LaRuNiGa₂ (space group P4/nmm, No. 129), V_Ga⁰ defect (4-fold site), 30-atom cell, μ_i = μ_i(pure element) by DFT-PBEsol (remark: doubtful: the cell's symmetry or starting geometry may have kept it from a lower structure) → defect formation energy 1.9 eV
Bi₂OS₂ (space group Cmc2₁, No. 36), V_S⁰ defect (9-fold site), 30-atom cell, μ_i = μ_i(pure element) by DFT-PBEsol → defect formation energy 2.1 eV
CaAu₂Ge₂ (space group I4/mmm, No. 139), Ca_Au⁰ defect, 25-atom cell, μ_i = μ_i(pure element) by DFT (r2SCAN) → defect formation energy -0.4 eV
Ca2RhAl3 (space group P63/mmc), neutral Al-on-Rh antisite, 36-atom cell, from the pure elements by r2SCAN+D3(BJ)-ATM+SOC → defect formation energy 1.4 eV
SnGe₆S₃Te₄ (space group Cm, No. 8), V_S⁰ defect (next to 3 Ge), 28-atom cell, μ_i = μ_i(pure element) by TM (remark: doubtful: it includes the strain energy of another functional's geometry) → defect formation energy 1.6 eV
MgCdZn₄Te₆ (space group Pmm2, No. 25), V_Te⁰ defect (site 5 of 6), 24-atom cell, μ_i = μ_i(pure element) by GAM (remark: doubtful: it includes the strain energy of another functional's geometry) → defect formation energy 2.1 eV
Mg₃LaRh₈ (space group Cm, No. 8), V_Rh⁰ defect (site 2 of 4), 36-atom cell, μ_i = μ_i(pure element) by hybrid DFT (HSE06) (remark: doubtful: it includes the strain energy of another functional's geometry) → defect formation energy 1.4 eV
Ca₅TaN₄F₂ (space group Amm2, No. 38), V_N⁰ defect (4-fold site), 36-atom cell, μ_i = μ_i(pure element) by DFT (r2SCAN) (remark: doubtful: a missing or small moment may come from starting with too little spin, or none) → defect formation energy 3.3 eV